Computed values

At the SG4 level, Ba2InGaO5 (barium indium gallium oxide) (Cm, monoclinic) ((001) plane strained biaxially by +1%) shows a volume of 16.0 Å³/atom.
At the GGA-PBEsol level, layered perovskite Sr2Nb2O7 (Cmc2_1, orthorhombic) (-2.4% uniaxial strain parallel to [001]) shows an energy relative to the unstrained cell of 4.375 meV/atom and a uniaxial stress, positive in tension of -4.156 GPa.